DFT results

[DD-PBE0 on HSE06 geometries] bixbyite indium(III) oxide (No. 206), nitrogen incorporated on the oxygen sublattice (N_{O}), charge +3, spin 1, about C1 symmetry, nucleus: In with 5 O at 2.09 to 2.19 Å, 2.62 Å from the atom with the most spin: NQCC of ¹¹⁵In = 295 MHz, integrated spin magnetization in the atom's Voronoi volume = 0.011 electrons